{"compound": "CoNi3Ge4", "space_group": "Pm", "method": "r2SCAN", "imaginary part of the dielectric constant due to interband transitions at 0.5 eV": 30, "imaginary part of the dielectric constant due to interband transitions at 0.75 eV": 20, "imaginary part of the dielectric constant due to interband transitions at 1 eV": 22, "imaginary part of the dielectric constant due to interband transitions at 1.25 eV": 24, "imaginary part of the dielectric constant due to interband transitions at 1.5 eV": 26, "imaginary part of the dielectric constant due to interband transitions at 2 eV": 23}
{"compound": "InGa3Bi", "space_group": "C2/m", "method": "r2SCAN", "unscreened Drude plasma energy [eV]": 5.62, "lowest principal unscreened plasma frequency [eV]": 4.34, "lowest volume plasmon energy Ep [eV]": 13.08, "plasmonic quality factor −ε1/ε2 at 633 nm": 1.3, "solar absorptance at zero transmittance [%]": 17, "visible light transmission (VLT) through a 10 nm film [%]": 12}
{"compound": "MnAsO₂At", "space_group": "P2₁/m", "method": "r2SCAN", "magnitude of ms(Mn) with SOC [μB]": 4.20}
{"compound": "rubidium thallium vanadium iodide Rb₂TlVI₆", "space_group": "R3̄", "method": "r2SCAN+U+rVV10", "zz component of the Rb electric-field-gradient tensor in its principal axis system [×10²¹ V/m²]": 1.94, "(Vxx − Vyy)/Vzz at the Rb site": 0.00, "magnitude of CQ(Rb) [MHz]": 6.25, "highest NQR transition frequency for Rb [MHz]": 3.12, "zz component of the Tl electric-field-gradient tensor in its principal axis system [×10²¹ V/m²]": 4.95, "(Vxx − Vyy)/Vzz at the Tl site": 0.00}
{"compound": "titanium indium tin carbide Ti₄InSnC₂", "space_group": "P6̄m2", "method": "r2SCAN", "remark": "metallic, and in good metals electrons carry most of the heat", "electronic thermal conductivity κe at 300 K estimated using the Wiedemann-Franz law [W/m-K]": 42, "ratio of bulk to shear moduli (K/G)": 1.36, "longitudinal wave velocity [km/s]": 6.70, "speed of sound (transverse waves) [km/s]": 4.08, "average sound velocity [km/s]": 4.51, "Debye temperature [K]": 545, "κph,min [W/m-K]": 1.4}
{"compound": "Ca3NF3", "space_group": "Pm-3m", "method": "r2SCAN", "energy above the convex hull [meV per atom]": 33, "cohesive energy (E_coh) [eV per atom]": 5.03, "mass density [g cm⁻³]": 2.91}
{"compound": "Na2ScIrO6", "space_group": "I4/m", "method": "r2SCAN", "formation energy per atom [eV per atom]": -1.8}
{"compound": "TlSrBr3", "space_group": "P21/m", "method": "r2SCAN+rVV10", "thallium 6s occupation number per atom": 2.0, "VBM-referenced center of mass of the occupied Tl 6s partial DOS [eV]": -3.14, "thallium 6p occupation number per atom": 0.8, "bromine 4p occupation number per atom": 5.6, "VBM-referenced center of mass of the occupied Br 4p partial DOS [eV]": -1.47}
{"compound": "Na₂S₂O₈", "space_group": "P1̄", "method": "r2SCAN shifted to the HSE06 gap", "E_onset (direct absorption, α = 1/μm) [eV]": 6.45, "computed offset of the absorption onset above the band gap [eV]": 0.10, "E_onset (direct absorption, α = 10/μm) [eV]": 7.44, "coefficient of direct absorption for 589 nm light [per μm]": 0.00, "photovoltaic efficiency limit of a 0.5 μm film from direct optical transitions [%]": 0.0}
{"compound": "barium manganese fluoride BaMnF₄", "space_group": "I4₁/amd", "method": "r2SCAN+U", "ab-plane effective electron mass [m_0]": 0.66, "conduction-band effective mass along c [m_0]": 0.67}
{"compound": "cubic RbZnF₃", "method": "r2SCAN", "energy separation between the two highest valence bands [eV]": 0.00}
{"compound": "scandium iron cobalt carbide ScFe₂CoC", "space_group": "P4/mmm", "method": "r2SCAN", "dNN(Co–C) [Å]": 1.93, "dNN(Fe–C) [Å]": 1.95, "dNN(Sc–Fe) [Å]": 2.75}
{"compound": "ordered Ga₀.₁₂₅Al₀.₈₇₅", "space_group": "Fm3̄m", "method": "r2SCAN", "real part ε1 of the complex permittivity for 633 nm light": -62, "imaginary part of the relative permittivity at 633 nm": 35}
{"compound": "K₂PdBr₂Cl₂", "space_group": "Cmmm", "method": "r2SCAN+rVV10", "energy above the convex hull [meV per atom]": 0.0, "cohesive energy (E_coh) [eV per atom]": 3.19, "mass density [g cm⁻³]": 3.30}
{"compound": "sodium tungsten chloride NaWCl₆", "space_group": "C2/c", "method": "r2SCAN+U+rVV10 shifted to the HSE06 gap", "nb(589 nm)": 2.35, "index of refraction at 589 nm for light polarized 10° from the c-axis": 2.39, "refractive index (589 nm, nearly ⊥ bc plane)": 2.61}
{"compound": "BaSrCdAsP", "space_group": "Cmc2₁", "method": "r2SCAN+rVV10", "energy above the convex hull [meV per atom]": 4, "cohesive energy (E_coh) [eV per atom]": 3.57, "mass density [g cm⁻³]": 5.07}